First-principles data

PET-OMAD-S (machine-learned potential) predicts that hexagonal SrPdAg4 (P-6m2) (biaxially strained by -3% in the (10-10) plane, cell otherwise fixed) has an energy relative to the unstrained cell of 25.43 meV/atom and a mean in-plane stress, positive in tension of -7.356 GPa.
PBEsol predicts that orthorhombic Mg7S3Te4 (Imm2) has a computed smallest direct gap of 1.638 eV.
LDA predicts that orthorhombic Sc2Co4BCSi2 (Amm2) has a volume of 11.0 Å³ per atom.
vdW-DF3-opt1 gives hexagonal Au3Pd (P63/mmc) a volume of 16.6 Å³ per atom.